ordered Sr0.25Ba0.75S [P4/mmm, #123]; HSE06 hybrid DFT; calculated band gap 3.17 eV
TiAgAl6 [P4/mmm, #123], lattice parameters set to TiCuAl6 values; HSE06 hybrid DFT; calculated band gap 0.00 eV